First-principles data

Calculations on the recoil ejection of AlCl from the surface of initially bare Al(111), then modified (added Cl: 3.6 per nm²) (kick along the outward normal to the group fragment of 1 Al and 1 Cl as a whole with ligands that it shared with its neighbours, which has 8 Al-Al and 1 Cl-Al bonds to the surface and whose Al lies 3.55 Å below the highest atom, 0.83 nm² cell at 0 K, one trajectory after a recoil of 4.001 eV) with r2SCAN molecular dynamics yield a kinetic energy of the fragment of 1 Al and 1 Cl along the normal (at 15.56 fs) of 3.67 eV, a kinetic energy of the fragment of 1 Al and 1 Cl along the normal (at 31.5 fs) of 2.99 eV, a kinetic energy of the fragment of 1 Al and 1 Cl along the normal (at 47.99 fs) of 2.27 eV, a kinetic energy of the fragment of 1 Al and 1 Cl along the normal (at 69.96 fs) of 1.55 eV, a kinetic energy of the fragment of 1 Al and 1 Cl along the normal (at 93.29 fs) of 1.10 eV and a kinetic energy of the fragment of 1 Al and 1 Cl along the normal (at 124.46 fs) of 0.73 eV.